DFT results

DD-PBE0 on HSE06 geometries predicts that a pair made of an As antisite on the Ga site and a B atom occupying a Ga lattice site in zinc-blende GaAs (charge +1, spin 1/2, about Cs symmetry, nucleus: As with 1 B at 2.13 Å, 2 Ga at 2.51 Å and 1 As at 2.65 Å, with the most spin) (remark: the isotropic part lacks core polarization) has an A$_{iso}$(⁷⁵As) of 257 MHz and a ⁷⁵As dipolar hyperfine coupling A$_{dip}$ (A∥ = A$_{iso}$ + 2A_dip) of 85.1 MHz.
HSE06 gives As on Si's site next to Sn on Si's site in alpha-quartz SiO2 in P3221 (charge 0, spin 1/2, about C1 symmetry, nucleus: As with 4 O at 1.74 to 1.83 Å, part of the defect and with the most spin) (remark: this charge is never the stable one; the isotropic part lacks core polarization; in a test radical the isotropic part was over 25% off the all-electron value) an A$_{iso}$(⁷⁵As) of 4159 MHz and a ⁷⁵As dipolar hyperfine coupling A$_{dip}$ (A∥ = A$_{iso}$ + 2A_dip) of 98.9 MHz.